Simulation summary

[r²SCAN+D4] CuAl₂O₄H (Pmn2₁): shear modulus = 79 GPa, elastic modulus = 204 GPa
[r²SCAN] CuScS2 (P3m1): shear modulus = 41 GPa, elastic modulus = 107 GPa
[r²SCAN] CdCO₃ (Cmcm): shear modulus = 24 GPa, elastic modulus = 66.5 GPa
[r²SCAN] CaHf₇S₁₂ (calcium hafnium sulfide) (C2/m): shear modulus = 42 GPa, elastic modulus = 104 GPa
[r²SCAN+rVV10] CaYSbTe (P4/mmm): shear modulus = 35 GPa, elastic modulus = 86 GPa
[r²SCAN] intermetallic Pd₂Ag (I4/mmm): shear modulus = 51 GPa, elastic modulus = 139 GPa
[r²SCAN] W₄Nb₂Ta₇NaSe₂ (P4/mmm): shear modulus = 49 GPa, elastic modulus = 132 GPa
[r²SCAN] Li₄Ho₅Ni₄Ge₆ (lithium holmium nickel germanide) (P4/mbm): shear modulus = 40 GPa, elastic modulus = 105 GPa